Simulation summary

LaSb3O9 (Cmcm) by r²SCAN → a-axis lattice thermal conductivity at room temperature (r2SCAN, phonon BTE) 8.89 W m-1 K-1, lattice thermal conductivity along the b axis at room temperature (BTE, r2SCAN) 6.85 W m-1 K-1, lattice thermal conductivity along the c axis at room temperature (BTE, r2SCAN) 5.21 W m-1 K-1, r2SCAN BTE mean free path Λ50 at 50% thermal conductivity accumulation at room temperature 35.9 nm, directionally averaged lattice thermal conductivity κl at room temperature for a monoisotopic composition (Peierls–Boltzmann equation, r2SCAN) 7.00 W m-1 K-1, proportion of heat-carrying phonon scattering due to four-phonon interactions in an r2SCAN BTE calculation at room temperature 7.0 %